Computed values

1. clean Ru(0001), (cyclopentadienyl)tris(dimethylamido)hafnium adsorbed on a full inhibitor layer of 1,2,4-triazole (bound by triazole → C2H3N3*; 3.8 per nm²), less one molecule per cell,, in-plane cell area 1.57 nm²: r2SCAN+rVV10 shortest adsorbate–surface H–Ru distance (H of the adsorbate, Ru of the surface) 2.94 angstrom, z-position of the precursor Hf relative to the top heavy atom of the undisturbed layer 2.9 angstrom, net Bader charge of the adsorbed molecule -0.03 e